ZnC2 (zinc acetylide) (P42/mnm) / DFT-r2SCAN / ΔEf: 0.9 eV per atom
ordered Mg0.5Cd0.5SnP2 (I-4) / r2SCAN+rVV10 / ΔEf: -0.3 eV per atom
AgCuZn2Au2Si2Te8 (P1) / DFT-r2SCAN / ΔEf: -0.2 eV per atom
ScAl2C2 (P-3m1) / DFT-PBEsol / ΔEf: -0.4 eV per atom
Th2C3 (thorium sesquicarbide) (I-43d) / DFT-PBEsol / ΔEf: -0.3 eV per atom
Hg2CoMoO6 (P-1) / r2SCAN+U / ΔEf: -1.2 eV per atom
Nb2O3F3 (I213) / DFT-PBEsol / ΔEf: -2.9 eV per atom
Na4CdTl3 (P-4m2) / DFT-r2SCAN / ΔEf: -0.2 eV per atom
In3Te (Im-3m) / r2SCAN+rVV10 / ΔEf: -0.1 eV per atom
ScNb4B6P2 (P-6m2) / DFT-r2SCAN / ΔEf: -0.9 eV per atom
half-Heusler HfIrBi (F-43m) / r2SCAN+rVV10 / ΔEf: -0.7 eV per atom
RbNa2As (Fm-3m) / r2SCAN+rVV10 / ΔEf: -0.5 eV per atom
BiSn4PTe4 (R3m) / DFT-r2SCAN / ΔEf: -0.2 eV per atom
NbSiSe (P4/nmm) / DFT-r2SCAN / ΔEf: -0.8 eV per atom
Cs3GaO3 (P21/c) / DFT-r2SCAN / ΔEf: -1.7 eV per atom
ordered Ba0.5Sr1.5ErNbO6 (Cm) / r2SCAN+rVV10 / ΔEf: -3.5 eV per atom
Cs2Ge4O9 (cesium tetragermanate) (P212121) / r2SCAN0 / ΔEf: -1.9 eV per atom
Ge2SbO6 (P42/mnm) / DFT-r2SCAN / ΔEf: -1.5 eV per atom
Sc2HfN3 (P-3m1) / DFT-r2SCAN / ΔEf: -2.1 eV per atom
TaSe2 (tantalum diselenide) (R-3m) / rev-vdW-DF2 / ΔEf: -0.8 eV per atom
RbSrSb (P4/nmm) / DFT-r2SCAN / ΔEf: -1.0 eV per atom
hexagonal niobium disilicide / DFT-PBEsol / ΔEf: -0.7 eV per atom [experiment: formation enthalpy = -0.4774 eV/atom]
Sr5Ge2N6 (C2/m) / DFT-r2SCAN / ΔEf: -0.8 eV per atom
Cu2ZnSiTe2S2 (C2) / r2SCANh / ΔEf: -0.5 eV per atom